DFT results

Within r²SCAN, ordered LiBeP<sub>0.5</sub>Sb<sub>0.5</sub> (P4mm) is found to have an electron effective mass of 0.32 m_e. Tl2HfBr6 (C2/m) was studied in GGA-PBEsol (remark: doubtful), where its electron effective mass equals 1.31 m_e. Within SCAN+rVV10, AlY2LuO6 (P3m1) is found to have an electron effective mass of 0.50 m_e. ordered Ga<sub>0.25</sub>Al<sub>0.75</sub>As<sub>0.5</sub>Sb<sub>0.5</sub> (Cm) was studied in GGA-PBEsol, where its electron effective mass equals 0.09 m_e.